Simulation summary

crystal, system, theory, remark, areal density of contacts between zinc in the film and nickel in the electrode [per nm²], shortest Zn(film)–Ni(electrode) distance [Å], ⟨d⟩ of Zn(film)–Ni(electrode) contacts [Å]
wurtzite ZnO(0001) thin-film capacitor with its top and bottom Ni(111) electrodes shorted together, "8 cation planes thick, fcc Ni strained to fit the film, abrupt single-domain model, at the interface that the polarization points toward", r2SCAN+rVV10, not checked against measurements, 33.3, 2.45, 2.70